Computed values

r²SCAN run on Ho10Mn13C18 [I-43m, cubic] (remark: 4f moments left out) finished: log moment slope with log volume = 2.65, hydrostatic bulk modulus = 146 GPa